First-principles data

With r2SCAN + T-matrix and Boltzmann transport, we obtain for a vacancy on C's site in 3C-SiC [F-43m] (charge +2, no free-carrier scattering) (remark: this method missed its lab check on dopants that give free carriers; the defect's scattering is probably a little low; may not be converged in the phonon mesh; a lower structure may have been missed; this charge state may not be the stable one) a lattice thermal conductivity at 300 K for a defect concentration of 1 × 10¹⁷ cm⁻³ of 503 W m-1 K-1, a lattice thermal conductivity (LTC) with 1 × 10^18 defects/cm^3 at T = 300 K of 489 W m-1 K-1, a lattice heat conductivity for 1 × 10¹⁹ defects per cubic centimeter at 300 K of 406 W m-1 K-1, a lattice contribution to the thermal conductivity at 300 K with 1 × 10²⁰ defects per cm³ of 232 W m-1 K-1 and a lattice thermal conductivity κ_L (300 K, 1e21 defects/cm³) of 98.7 W m-1 K-1.